Calculated properties

When the gas-phase reaction CoCp(CO) + Si(OOH)(OSiH3)3 → CoH(OOSi(OSiH3)3)Cp(CO) (second reactant: a molecular model of a hydroperoxide; surface modeled: silica) is calculated with ωB97X-D3(BJ), the Hirshfeld charge on the Co in the first reactant is 0.15 e, the H-O distance (reacting bond in the second reactant) is 0.97 Å and the H-O Mayer bond order (reacting bond in the second reactant) is 0.96.